At the PBEsol ΔSCF on r²SCAN+rVV10 geometries level, a surface Ta atom (bonded to 5 N, and to Mo of the adsorbate; 0.5 Å below the adsorbate-free surface's top heavy atom) beside the adsorbed product of the step MoO2Cl2 → MoO2Cl* + Cl* on bare cubic TaN(100), distorted (coverage 0.65 per nm²) (remark: its lab check passed, but had no case like this; the thin slab distorts; the surface is metastable, as it has a lower form; the program warned about the relaxation's electronic state; the slab is probably too thin, so it may be 0.4 eV off; the product may have lower forms) shows a core-level Ta 4f7/2 binding-energy shift (relative to the substrate's own line) of -0.56 eV.